formula	space group	system	functional	remark	result
hydrolytic Si–N scission mediated by aqueous HF in a Si(NH2)3-NH2 cluster representing silicon nitride	-	1 M etchant, 3 more waters treated explicitly, associative channel	DLPNO-CCSD(T)/CBS//B3LYP-D4 plus ωB97M-V/SMD solvation	this method missed its lab check; ωB97M-V's Si-N barriers are far below those from measured etch rates	Gibbs energy barrier at 25 °C (largest rise from the reactants or any minimum reached first, even off the path) 69.7 kJ/mol; log10 of the Eyring rate per bond in s⁻¹ (25 °C, 1 mol/L of etchant) 0.6
α-Ga2O3	R-3c	Hf on Ga's site, charge +1	PBEsol	-	distance from Hf to O (the 3 nearest O) 2.00 Å; stretching force constant between Hf and O (the 3 nearest O) 12.0 eV/Å²; distance from Hf to O (the 4th to 6th nearest O) 2.13 Å; stretching force constant between Hf and O (the 4th to 6th nearest O) 4.9 eV/Å²
3C-SiC	F-43m	Pd on Si's site	HSE06	-	zero phonon line (electron capture at charge +1) 1.21 eV; relaxation energy (electron capture at charge +1) 0.29 eV; mean phonon energy (electron capture at charge +1) 87 meV; lower bound on the Huang Rhys factor (electron capture at charge +1) 3.3; classical barrier to nonradiative capture (electron capture at charge +1) 0.74 eV; emission peak if radiative (electron capture at charge +1) 0.92 eV
a free-standing (111) film of 3 cation layers cut from monoclinic (P21/c) HfO2	-	in-plane lattice relaxed, with areas as cut, bare	r²SCAN+rVV10	not checked against measurements	surface energy (mean of both faces) 1.60 J/m2; energy relative to the bulk monoclinic (P21/c) phase 807.4 meV per cation; magnitude of the difference between its faces' vacuum levels 0.00 eV
hydroxylated α-cristobalite SiO2(101) surface with a single-silanol density of 4.9 OH/nm²	-	etch step (*NH)2(*O)SiF + HF(g) → (*NH)(*O)SiF2···*NH2 (HF adding across the Si-N back bond; NH in place of two of the site's O neighbours), simulation cell with a 1.63 nm² cross-section parallel to the surface	ωB97M-V//r²SCAN+rVV10 with a CCSD(T) cluster correction	not checked against measurements	adsorption energy before reaction (negative if bound) -0.41 eV; reaction energy (from the separated reactants to the product) -0.25 eV
the (11-23)[1-100] symmetric tilt grain boundary in AlB2-type TiB2	-	-	RPBE	not checked against measurements	work of separation 3.80 J/m²
TiN(001)/a-HfO2/TiN(001) stack	-	model's only Ti atom bonded to five N in the electrode in a stack	PBEsol on r²SCAN geometries	atoms' shifts narrowly missed their lab check; one small model of the interface; the stack has a lower, rebuilt form	initial-state Ti 2p binding-energy shift (relative to the mean line inside the electrode) -0.22 eV
WF6 on an otherwise clean Ir(111) surface	-	molecular adsorption, coverage 0.98 nm⁻²	vdW-DF2	the same calculation in r2SCAN+rVV10 missed its lab check	adsorption energy (negative if bound) -0.36 eV
I substituting for one Ti atom at a depth of 3.8 Å in Si/Ti-terminated Ti5Si3(0001)	-	-	rev-vdW-DF2	-	height of I above the clean surface's top atoms -3.71 Å; displacement of I from the lattice site 0.27 Å; distance from I to the nearest Ti 2.58 Å; distance from I to the nearest Si 2.68 Å; Bader charge of I -0.62 e; largest displacement of a host atom 0.38 Å
Br⁺ fragment ion production via e⁻ + RhBr(CO) → Rh(CO) + Br⁺ + 2e⁻ in the gas phase	-	-	r²SCAN-D4//ωB97X-D3(BJ)	not checked against measurements	thermochemical threshold energy at 0 K 14.83 eV
gaseous [VF4]2	-	-	ωB97M-V//PBE0-D3(BJ)	a ground state's spin is unsure	energy of the broken-symmetry singlet relative to the triplet 0.1 kJ/mol
LaPdCd	P-62m	r2SCAN structure	HSE06 + Boltzmann transport with a constant relaxation time	the same calculation in r2SCAN missed its lab check on Hall coefficients for a constant mean free path	ordinary weak-field Hall coefficient at 295 K (negative if electron-like) (field along a) -2.99 ×10⁻¹⁰ m³/C; ordinary weak-field Hall coefficient at 295 K (negative if electron-like) (field along c) -4.91 ×10⁻¹⁰ m³/C; ordinary weak-field Hall coefficient at 295 K (negative if electron-like) (averaged over directions) -3.63 ×10⁻¹⁰ m³/C
the gas-phase ion-pair formation e⁻ + CH3CHF2 → CH3CF2⁺ + H⁻ + e⁻	-	parent molecule: 1,1-difluoroethane	ωB97M-V//ωB97X-D3(BJ)	not checked against measurements	thermochemical threshold energy at 0 K 11.12 eV
gaseous Cr(mmp)3	-	mmp: 1-methoxy-2-methyl-2-propoxo	ωB97M-V//PBE0-D3(BJ)	-	energy of the broken-symmetry doublet relative to the quartet 84.4 kJ/mol
amorphous In-Ga-Zn oxide (In:Ga:Zn = 1:1:4)	-	O atom (neighbours Zn at 1.91 Å (which has 4 O), Zn at 1.99 Å (4 O), Zn at 2.06 Å (4 O), In at 2.17 Å (6 O)), defect-free, quenched sample 2, 1 eV broadening, energy scale calibrated to ZnO's measured peak	r²SCAN with a full core hole	not checked against measurements; a learned potential made the glass	peak cross-section of the O K-edge absorption (1st of 3 peaks) 1.32 Mb; peak cross-section of the O K-edge absorption (2nd of 3 peaks) 0.89 Mb; peak cross-section of the O K-edge absorption (3rd of 3 peaks) 0.55 Mb
Si(111), each top Si atom capped by one H, after adsorption of 1.7 H nm⁻²	-	removal of one surface atom as SiH(g), simulation cell with a 1.15 nm² cross-section parallel to the surface	r²SCAN+rVV10	not checked against measurements; a rebuilt layer, which a real surface needn't reach; an upper bound	removal energy (at the easiest site found, with any ligands taken from the surface) 7.04 eV